Computed values

| compound | system | functional | remark | result |
|---|---|---|---|---|
| HF + Sc(OH)₂(OScF(OH)(H₂O))(H₂O) → ScF₂(OH)(H₂O) + Sc(OH)₃(H₂O) in aqueous solution | pure water as a continuum only, non-dissociated solutes at 1 mol/L | DLPNO-CCSD(T)/CBS//B3LYP-D4 plus ωB97M-V/SMD solvation | checked against only a few measurements; the continuum hydrates HF too weakly | Gibbs energy of reaction at 25 °C -27.7 kJ/mol |
| H₂O + Ge(OH)₃(OGeH₃) → GeH₃(OH) + Ge(OH)₄ (in water) | pure water as a continuum only, non-dissociated solutes at 1 mol/L | r2SCAN-D4/SMD//B3LYP-D4 | checked against only a few measurements | Gibbs energy of reaction at 25 °C -2.5 kJ/mol |
| H₂O₂ + GeF₃(GeH₃) → H₂O + GeF₃(OGeH₃) (in water) | pure water as a continuum only, non-dissociated solutes at 1 mol/L | PBE0-D3(BJ)/SMD//B3LYP-D4 | checked against only a few measurements | Gibbs energy of reaction at 25 °C -316.1 kJ/mol |
| aqueous reaction CH3C(O)OOH + H13FSi9 (SMILES F[Si]12[SiH2][SiH]3[SiH2][SiH]([SiH2][SiH]1[SiH2]3)[SiH2]2) → CH3COOH + H13FOSi9 (SMILES F[Si]12O[SiH]3[SiH2][SiH]([SiH2][SiH]([SiH2]3)[SiH2]1)[SiH2]2) | pure water as a continuum only, non-dissociated solutes at 1 mol/L | PBE0-D3(BJ)/SMD//B3LYP-D4 | checked against only a few measurements | Gibbs energy of reaction at 25 °C -482.2 kJ/mol |
| the aqueous reaction SiH(OH)(CH3)(SiH3) + H2O → Si(OH)2(CH3)(SiH3) + H2 | undissociated molecules at 1 mol/L in pure water, no explicit solvent | DLPNO-CCSD(T)/CBS//B3LYP-D4 plus ωB97M-V/SMD solvation | checked against only a few measurements | Gibbs energy of reaction at 25 °C -82.0 kJ/mol |
| the aqueous reaction HCl + Si(NH2)3(NHSiH3) → SiH3(NH2) + SiCl(NH2)3 | undissociated molecules at 1 mol/L in pure water, no explicit solvent | DLPNO-CCSD(T)/CBS//B3LYP-D4 plus ωB97M-V/SMD solvation | checked against only a few measurements | Gibbs energy of reaction at 25 °C -42.3 kJ/mol |
| HBr + Ga(OH)₂(AsH₂)(H₂O) → AsH₃ + GaBr(OH)₂(H₂O) (in water) | pure water as a continuum only, non-dissociated solutes at 1 mol/L | LC-ωPBE-D3(BJ)/SMD//B3LYP-D4 | checked against only a few measurements | Gibbs energy of reaction at 25 °C -75.1 kJ/mol |
| SiF(CH₃)₂(OSiH₃) + H₂O → SiF(OH)(CH₃)₂ + SiH₃(OH) (in water) | pure water as a continuum only, non-dissociated solutes at 1 mol/L | ωB97M-V/SMD//B3LYP-D4 | checked against only a few measurements | Gibbs energy of reaction at 25 °C 5.1 kJ/mol; electronic energy of reaction 18.2 kJ/mol |
| HF + Si(GeH₃)₃(OSiH₃) → SiF(GeH₃)₂(OSiH₃) + GeH₄ (in water) | pure water as a continuum only, non-dissociated solutes at 1 mol/L | r2SCAN-D4/SMD//B3LYP-D4 | checked against only a few measurements; the continuum hydrates HF too weakly | Gibbs energy of reaction at 25 °C -115.8 kJ/mol |
| CH₃C(O)OOH + GeF₃(GeH₃) → CH₃COOH + GeF₃(OGeH₃) (in water) | pure water as a continuum only, non-dissociated solutes at 1 mol/L | PBE0-D3(BJ)/SMD//B3LYP-D4 | checked against only a few measurements | Gibbs energy of reaction at 25 °C -317.1 kJ/mol |
| reaction HF + Si(OH)₃(OAs(OH)₂) → As(OH)₃ + SiF(OH)₃ in aqueous solution | pure water as a continuum only, non-dissociated solutes at 1 mol/L | DLPNO-CCSD(T)/CBS//B3LYP-D4 plus ωB97M-V/SMD solvation | checked against only a few measurements; the continuum hydrates HF too weakly | Gibbs energy of reaction at 25 °C -42.5 kJ/mol |
| the aqueous reaction HF + Si(OSiH3)3(NHSiH3) → SiF(OSiH3)3 + SiH3(NH2) | undissociated molecules at 1 mol/L in pure water, no explicit solvent | LC-ωPBE-D3(BJ)/SMD//B3LYP-D4 | checked against only a few measurements; the continuum hydrates HF too weakly | Gibbs energy of reaction at 25 °C -59.2 kJ/mol |